Calculated properties

r2SCAN run on HgPbZn2S3Se [Cm], with the lattice vectors of CdHgZn2S3Se finished: directionally averaged hole effective mass (harmonic mean) = 0.903 m0
rVV10 run on borazine (BNH2), at p = 1 GPa finished: directionally averaged hole effective mass (harmonic mean) = 5.304 m0
TPSS run on CaMgPH [R-3m], +2% biaxial strain parallel to (0001) finished: directionally averaged hole effective mass (harmonic mean) = 0.474 m0, E_strain = 5.399 meV per atom, average in-plane stress (tensile positive) = 2.370 GPa
PBEsol run on MgTl2CdF6 [P4/mmm], at p = 3 GPa (remark: doubtful) finished: directionally averaged hole effective mass (harmonic mean) = 0.836 m0
r2SCAN run on zincblende cadmium sulfide, under uniaxial strain of +3% in the [110] direction, other dimensions fixed finished: directionally averaged hole effective mass (harmonic mean) = 0.363 m0, E_strain = 6.208 meV per atom, σ (uniaxial, tension positive) = 2.579 GPa [experimental value: unstrained CdS (wurtzite, P63mc): hole mass = 0.8 m_e]
r2SCAN+D3(BJ) run on CH7Ga3O [P-1] (remark: doubtful) finished: directionally averaged hole effective mass (harmonic mean) = 0.893 m0
optB86b-vdW run on rocksalt strontium oxide finished: directionally averaged hole effective mass (harmonic mean) = 0.837 m0
PBEsol run on LuScTa2O8 [P2], -0.75% biaxial strain in the (100) plane (remark: doubtful) finished: directionally averaged hole effective mass (harmonic mean) = 2.198 m0
PBEsol run on Cu2ZnSiS4 [Pmn21], +4.5% uniaxial strain along [010], other dimensions held finished: directionally averaged hole effective mass (harmonic mean) = 0.685 m0, E_strain = 14.08 meV per atom, σ (uniaxial, tension positive) = 5.665 GPa
r2SCAN run on Li2RaTiSe4 [I-42m] finished: directionally averaged hole effective mass (harmonic mean) = 0.791 m0
LAK run on ordered AlAs0.75Sb0.25 [R3m], [0001] axis strained uniaxially by -1% finished: directionally averaged hole effective mass (harmonic mean) = 0.284 m0, E_strain = 1.044 meV per atom, σ (uniaxial, tension positive) = -1.323 GPa
r2SCAN+rVV10 run on GeSb4S7 [P-3m1], -0.75% biaxial strain parallel to (0001) finished: directionally averaged hole effective mass (harmonic mean) = 0.549 m0, E_strain = 1.050 meV per atom, average in-plane stress (tensile positive) = -0.909 GPa
r2SCAN+D3(BJ) run on Br3F [Cmc2_1], at p = 6 GPa finished: directionally averaged hole effective mass (harmonic mean) = 1.296 m0
PBEsol run on Bi2SO5 [P1] finished: directionally averaged hole effective mass (harmonic mean) = 1.053 m0, Hill-averaged shear modulus G_H = 30.69 GPa, Hill-averaged Young's modulus = 76.69 GPa, ν_VRH = 0.249, longitudinal wave speed c_L in a polycrystal = 3.425 km/s
OFR2 run on RbMgCuTe2 [I-4m2] (remark: doubtful) finished: directionally averaged hole effective mass (harmonic mean) = 0.571 m0
r2SCAN-L run on C10H5Cl2NO2 [P-1], at p = 1 GPa (remark: doubtful) finished: directionally averaged hole effective mass (harmonic mean) = 5.056 m0
LDA run on C10H18Br2N4Te2Sn [P-1] (remark: doubtful) finished: directionally averaged hole effective mass (harmonic mean) = 2.454 m0
vdW-DF3-opt1 run on Rb2TeCl4Br2 [I4/mmm], with the lattice vectors of Cs2TeCl4Br2 finished: directionally averaged hole effective mass (harmonic mean) = 1.243 m0
MGGAC run on FeN3O3Br [P6_3mc], at p = 1 GPa (remark: doubtful) finished: directionally averaged hole effective mass (harmonic mean) = 3.998 m0
LAK run on KSrP [P4/nmm] finished: directionally averaged hole effective mass (harmonic mean) = 1.044 m0, median of the energy distribution of optical transitions = 4.143 eV
PBEsol run on Au2ZnSiS3Se [Cm] (remark: doubtful: it relaxed to a cell whose proportions differ from the given one's by over 8%) finished: directionally averaged hole effective mass (harmonic mean) = 0.492 m0, Hill-averaged shear modulus G_H = 15.87 GPa, Hill-averaged Young's modulus = 42.05 GPa, median of the energy distribution of optical transitions = 4.213 eV, ν_VRH = 0.325
GLLB-SC run on HgZn3S4 [P3m1], +1% biaxial strain in the (0001) plane finished: directionally averaged hole effective mass (harmonic mean) = 0.518 m0
r2SCAN+D3(BJ) run on C18H4Cl4P4S4 [P-1] (remark: doubtful: the cells may differ in a second way, such as a distortion that only some of them made, so their differences needn't come from the stated change) finished: directionally averaged hole effective mass (harmonic mean) = 2.103 m0
PBEsol run on Ac2HfN2S2 [I4/mmm], [001] axis strained uniaxially by +3% finished: directionally averaged hole effective mass (harmonic mean) = 0.343 m0, E_strain = 7.883 meV per atom, σ (uniaxial, tension positive) = 4.054 GPa